Within DFT (PBEsol), Be2Cd2HgSe5 (R3m) is found to have a theoretical density of 5.917 g cm⁻³, an average nearest-neighbor distance of 2.407 Å, a lattice parameter a of 4.006 Å, a lattice parameter c of 50.78 Å and a mean first-shell distance at the Se site of 2.478 Å.
CrP2 (P-6m2) was studied in DFT (r2SCAN), where its theoretical density equals 4.389 g cm⁻³, its average nearest-neighbor distance equals 2.217 Å, its lattice parameter a equals 3.196 Å, its lattice parameter c equals 4.874 Å and its mean first-shell distance at the P site equals 2.183 Å.
Within DFT (r2SCAN), Ru2ZrN3 (P4/mmm) is found to have a theoretical density of 8.704 g cm⁻³, an average nearest-neighbor distance of 2.143 Å, a lattice parameter a of 3.129 Å, a lattice parameter c of 13.07 Å and a mean Ru-site bond distance (CN = 6) of 2.192 Å.
CaCdSe2 (R-3m) was studied in DFT (r2SCAN), where its theoretical density equals 5.221 g cm⁻³, its average nearest-neighbor distance equals 2.890 Å, its lattice parameter a equals 4.141 Å, its lattice parameter c equals 19.94 Å and its mean Cd-site bond distance (CN = 6) equals 2.868 Å.
Ti3W5 (P-4m2) was studied in DFT (r2SCAN), where its theoretical density equals 13.66 g cm⁻³, its average nearest-neighbor distance equals 2.595 Å, its lattice parameter a equals 5.065 Å, its lattice parameter c equals 5.035 Å and its mean first-shell distance at the Ti site equals 2.868 Å.
Within DFT (r2SCAN), VMo3 (Fm-3m) is found to have a theoretical density of 9.346 g cm⁻³, an average nearest-neighbor distance of 2.694 Å, a lattice parameter a of 6.221 Å and a mean Mo-site bond distance (CN = 8) of 2.694 Å.
BaAu2ZnGa (I-4m2) was studied in DFT (r2SCAN), where its theoretical density equals 9.625 g cm⁻³, its average nearest-neighbor distance equals 2.807 Å, its lattice parameter a equals 4.539 Å, its lattice parameter c equals 11.16 Å and its mean Ba-site bond distance (CN = 16) equals 3.563 Å.
Within DFT (r2SCAN), In2PBi (R3m) is found to have a theoretical density of 6.144 g cm⁻³, an average nearest-neighbor distance of 2.680 Å, a lattice parameter a of 4.462 Å, a lattice parameter c of 44.17 Å and a mean Bi-site bond distance (CN = 4) of 2.853 Å.
Within DFT (r2SCAN), Ca4Mg2Te5S (C2/m) is found to have a theoretical density of 4.188 g cm⁻³, an average nearest-neighbor distance of 2.932 Å, a lattice parameter a of 7.594 Å, a b lattice parameter of 12.96 Å, a lattice parameter c of 7.582 Å and a cell angle beta (conventional cell) of 110.9 deg.
ordered In0.25Ga0.75Sb (R3m) was studied in DFT (r2SCAN), where its theoretical density equals 5.534 g cm⁻³, its average nearest-neighbor distance equals 2.673 Å, its lattice parameter a equals 4.413 Å, its lattice parameter c equals 43.29 Å and its mean Sb-site bond distance (CN = 4) equals 2.705 Å.
Within DFT (r2SCAN), RhPtNi2Cu4 (Fmm2) is found to have a theoretical density of 11.44 g cm⁻³, an average nearest-neighbor distance of 2.527 Å, a lattice parameter a of 5.276 Å, a b lattice parameter of 7.100 Å, a lattice parameter c of 10.38 Å and a mean separation ⟨d⟩ between platinum and its 12 closest neighbors of 2.596 Å.
Within DFT (r2SCAN), rock-salt MgSe (Fm-3m) (-2% biaxial strain in the (001) plane) is found to have a theoretical density of 4.325 g cm⁻³, an average nearest-neighbor distance of 2.677 Å, a shortest Mg nearest-neighbour distance of 2.677 Å, a d_max from Mg to its first coordination shell of 2.766 Å and a (001) out-of-plane strain of 1.245 %. When unstrained MgSe (rock salt, Fm-3m) is measured, the density is 4.21 g/cm³.
Within HSE06+D3, Ag2HfBr4Cl2 (C2/m) is found to have a theoretical density of 5.010 g cm⁻³, an average nearest-neighbor distance of 2.601 Å, a lattice parameter a of 6.719 Å, a b lattice parameter of 12.35 Å, a lattice parameter c of 6.313 Å and a cell angle beta (conventional cell) of 96.69 deg.
Within DFT (r2SCAN), BiSe (Fm-3m) is found to have a theoretical density of 8.319 g cm⁻³, an average nearest-neighbor distance of 3.063 Å, a lattice parameter a of 6.126 Å and a mean Bi-site bond distance (CN = 6) of 3.063 Å. Experiment gives it a = 5.99 Å (halite, 298 K). Experiment gives BiSe (nevskite, P-3m1) a density of 8.31 g/cm³ (from X-ray cell).
Within DFT (r2SCAN), In3Ga2As2Bi3 (R3m) is found to have a theoretical density of 6.580 g cm⁻³, an average nearest-neighbor distance of 2.659 Å, a lattice parameter a of 4.479 Å, a lattice parameter c of 54.94 Å and a mean Bi-site bond distance (CN = 4) of 2.798 Å.
Within DFT (r2SCAN), PbBeSb2 (I-42d) is found to have a theoretical density of 6.503 g cm⁻³, an average nearest-neighbor distance of 2.578 Å, a lattice parameter a of 6.156 Å, a lattice parameter c of 12.39 Å and a mean separation ⟨d⟩ between lead and its 4 closest neighbors of 2.918 Å.
Within DFT (r2SCAN), PtPdS2 (I4_122) is found to have a theoretical density of 8.094 g cm⁻³, an average nearest-neighbor distance of 2.324 Å, a lattice parameter a of 4.942 Å, a lattice parameter c of 12.29 Å, a mean separation ⟨d⟩ between platinum and its 4 closest neighbors of 2.322 Å and a mean separation ⟨d⟩ between palladium and its 4 closest neighbors of 2.330 Å.
Within DFT (r2SCAN), MgP2O6 (P-31m) is found to have a theoretical density of 3.906 g cm⁻³, an average nearest-neighbor distance of 1.742 Å, a lattice parameter a of 4.466 Å, a lattice parameter c of 4.485 Å and a mean P-site bond distance (CN = 6) of 1.697 Å. Experiment gives MgP2O6 (amorphous) a density of 2.43 g/cm³ (melt-quenched glass).
Co2Ti3Ta (Fmm2) was studied in DFT (r2SCAN), where its theoretical density equals 8.277 g cm⁻³, its average nearest-neighbor distance equals 2.527 Å, its mean separation ⟨d⟩ between tantalum and its 15 closest neighbors equals 2.941 Å and its mean separation ⟨d⟩ between titanium and its 15 closest neighbors equals 2.939 Å.
Within DFT (r2SCAN), Zn2CaBaGe2 (Imm2) is found to have a theoretical density of 5.040 g cm⁻³, an average nearest-neighbor distance of 2.771 Å, a lattice parameter a of 4.338 Å, a b lattice parameter of 18.25 Å, a lattice parameter c of 7.546 Å and a mean separation ⟨d⟩ between barium and its 12 closest neighbors of 3.410 Å.
Within DFT (r2SCAN), ordered SrS0.5Se0.5 (R-3m) is found to have a theoretical density of 4.061 g cm⁻³, an average nearest-neighbor distance of 3.065 Å, a lattice parameter a of 4.357 Å, a lattice parameter c of 21.36 Å and a mean Sr-site bond distance (CN = 6) of 3.082 Å.
In4Zn2TiZr5 (I4/mmm) was studied in DFT (r2SCAN), where its theoretical density equals 7.483 g cm⁻³, its average nearest-neighbor distance equals 2.981 Å, its lattice parameter a equals 4.370 Å, its lattice parameter c equals 25.42 Å, its mean separation ⟨d⟩ between zirconium and its 12 closest neighbors equals 3.057 Å and its mean separation ⟨d⟩ between titanium and its 12 closest neighbors equals 3.080 Å.
Within DFT (r2SCAN), antiperovskite SnSr3O (Pm-3m) (+1.2% isotropic strain within the (001) plane) is found to have a theoretical density of 4.760 g cm⁻³, an average nearest-neighbor distance of 2.794 Å, a shortest Sn nearest-neighbour distance of 3.649 Å, a d_max from Sn to its first coordination shell of 3.683 Å and a (001) out-of-plane strain of -0.659 %. When unstrained SnSr3O (perovskite type, Pm-3m) is measured, the density is 4.78 g/cm³.
CsCuCl2 (R-3m) was studied in hybrid DFT (HSE06), where its theoretical density equals 2.355 g cm⁻³, its average nearest-neighbor distance equals 2.458 Å, its lattice parameter a equals 5.441 Å, its lattice parameter c equals 22.06 Å and its mean Cu-site bond distance (CN = 2) equals 2.107 Å.